First-principles data

| formula | symmetry | method | volume [Å³ per atom] |
|---|---|---|---|
| BeHg<sub>3</sub>SeTe<sub>3</sub> | Amm2, no. 38 | PET-OMat-S (machine-learned potential) | 31.4 |